Calculated properties

r²SCAN on HSE06 geometries gives In on Hf's site next to Ti on Hf's site in monoclinic HfO2 (P21/c) (charge 0, spin 1/2, about C1 symmetry, nucleus: Ti with 7 O at 1.89 to 2.27 Å, part of the defect, 2.05 Å from the atom with the most spin) (remark: a lower, rearranged state exists) a Voronoi spin population of the atom of -0.035 electrons.

B2GP-PLYP-D3(BJ)//ωB97X-D3(BJ) gives the gas-phase dissociative electron attachment e⁻ + Cr(C2Me2)(CO)4 → Cr(CO)4⁻ + MeC≡CMe (C2Me2: 2-butyne) (remark: not checked against measurements; spin-contaminated) a thermochemical threshold E_th(0 K) of 0.48 eV.

rev-vdW-DF2 gives the reaction Si2H6* + Cl* → SiH3SiH2* + HCl* on Si-terminated IrSi(011) (axes b < a < c) precovered with 8.9 Cl per nm² (1.57 nm² cell) (remark: not checked against measurements) a surface reaction energy ΔE, each adsorbate in its own cell of -0.83 eV.

RPBE on r²SCAN geometries gives rhodium in an interstitial position in TiN (No. 225) (remark: not checked against measurements) an E_sol(Rh) vs. bulk Rh of 8.82 eV.

r²SCAN+rVV10 gives tungsten substituting for zinc in ordered Mg0.5Zn0.5Se (No. 115) (an ordered alloy) a d_NN(W–Se) at q = 0 of 2.50 angstrom, a W displacement from the ideal lattice site, charge state 0 of 0.40 angstrom, a d_NN(W–Se) at q = -1 of 2.57 angstrom and a W displacement from the ideal lattice site, charge state -1 of 0.62 angstrom.

RPBE on rescaled rev-vdW-DF2 geometries gives Pd replacing one Si atom at a depth of 3.5 Å in Ni-terminated δ-Ni2Si(100) (axes b < a < c) (remark: the same calculation in rev-vdW-DF2 missed its lab check on pure metals; the clean slab may be magnetic) an E_sub (Pd replacing Si, solid Pd and Si as references) of 2.09 eV.

rev-vdW-DF2 gives the elementary step H2* → 2 H* on the Al/Sc-terminated (111) surface of Al3Sc bearing 8.6 preadsorbed CH3 per nm² (1.16 nm² cell) (remark: this method missed its lab check on clean surfaces' barriers) an energy barrier for the surface reaction from the adsorbed initial state of 0.61 eV, a reverse activation energy relative to the separately adsorbed products of 1.14 eV and a transition-state level on the energy profile, with the gas-phase reactant as zero of 0.54 eV.

rev-vdW-DF2 predicts that Al(EtCp) adsorbed on Al/Ru-terminated RuAl(110) has a ZPE change on adsorption of 0.01 eV, a net QTAIM charge on the adsorbate of 0.93 e, a ΔWF on adsorption, 1.01 nm² per adsorbate of -0.84 eV and a highest unscaled harmonic adsorbate frequency ω_max of 3156 cm^-1.

a mean-field microkinetic model on rev-vdW-DF2 (worse than guessing on published processes) predicts that thermal ALD of Pt on Pt(111) from Pt(CH2CHCH2)2, then H2 (doses: 10 Pa for 2 s then 100 Pa for 10 s, with 5 s purges) (remark: this model missed its lab check; the precursor already loosens a ligand as it lands; the model has no sink for the precursor's carbon, so any that stays limits growth; the precursor may go on decomposing, so the real window may end far lower; the film may be impure; near this end, growth that counts as self-limited may still rise with the dose) has a minimum temperature of the ALD window, scanned from 50 to 400 °C of 275 °C.

PBE0-D4//rev-vdW-DF2 predicts that solid Cr(tmeda)(BH4)2 (molecular crystal, space group C2/c, 2 formula units per primitive cell) (remark: the same calculation in rev-vdW-DF2 missed its lab check on differences between like compounds; melting and decomposition are ignored; this method overstates metal-organics' vapor pressures, on average over tenfold) has a log10(p_vap/Pa) at 25 °C of -9.1, a log10(p_vap/Pa) at 250 °C of 1.5, a log10(p_vap/Pa) at 300 °C of 2.8, a log10(p_vap/Pa) at 350 °C of 3.8 and a sublimation temperature at 1 Torr vapor pressure of 546 K.

r²SCAN+rVV10 gives a surface Y atom (bonded to 5 O, and to 2 O of the adsorbate; 1.4 Å below the adsorbate-free surface's top heavy atom) beside reacted hexafluoroacetylacetone (enol) (split into C5HF6O2 (on Y) and H (on O)) on fluorinated bixbyite Y2O3(111), with 3.1 bridging F per nm² (coverage 0.52 per nm²) (remark: other products may be lower) a minimum bond distance r_min(Y–O) of 2.19 angstrom, a distance from Y to its farthest bonded O neighbor of 2.48 angstrom, a minimum substrate–adsorbate bond length d(Y–O) of 2.40 angstrom and a longest surface–adsorbate Y–O bond of 2.47 angstrom.

DFT-PBEsol predicts that the band of the antisymmetric C-H stretch of CH3 bonded to N (the higher in wavenumber of 2 such; 2 modes per cell) at the reacting site after the step SiMe3(NMe2) → SiMe3* + NMe2* on bare InP(110) (1.5 nm² cell) (remark: not checked against measurements; the product may have lower forms) has an I_IR per cell (E ⊥ surface) of 5.4 km/mol.